Computed values

crystal & system & theory & remark & molecular E_ads, negative for exothermic adsorption [eV] \\
\hline
Si-H-terminated α-cristobalite SiO2(101) (4.9 groups/nm²) & tetrakis(ethylmethylamido)hafnium adsorbed, supercell area of 1.63 nm² & HSE06-D3(BJ)//r2SCAN+rVV10 & not checked against measurements & -0.86 \\
bare TiN(100) surface & bis(ethylcyclopentadienyl)ruthenium adsorbed on a full inhibitor layer of CF3C2H4SH (bound by CF3C2H4SH → C3H4SF3* + ½ H2; 5.6 per nm²), supercell area of 1.78 nm² & optB88-vdW//r2SCAN+rVV10 & not checked against measurements & -0.94 \\
aminated m-HfO2(001) with 3.8 bridging NH2/nm² and 3.8 bridging OH/nm² & RuO4 adsorbed, supercell area of 1.06 nm² & optB88-vdW//r2SCAN+rVV10 & not checked against measurements; includes a rearrangement of the surface; the slab has a lower form & -0.86 \\
clean W(110) & MoCl5 adsorbed on a full inhibitor layer of phenylphosphonic acid (bound by PhPO3H2 → PC6H6O3* + ½ H2; 2.0 per nm²), less one molecule per cell,, supercell area of 1.48 nm² & r2SCAN+rVV10 & not checked against measurements & -6.79 \\
clean Cu(111) & bis(N,N'-diisopropylacetamidinato)manganese adsorbed, supercell area of 1.48 nm² & RPBE//r2SCAN+rVV10 & not checked against measurements; crowded by its periodic images; the adsorbed molecule has a nearly broken bond & 1.58 \\
clean Ru(0001) & bis(ethylcyclopentadienyl)ruthenium adsorbed on a full inhibitor layer of butylsilane (bound by SiH3(nBu) → SiC4H10* + H2; 6.3 per nm²), less one molecule per cell,, supercell area of 1.57 nm² & optB88-vdW//r2SCAN+rVV10 & not checked against measurements; the reference layer relaxed to a lower form & -0.87 \\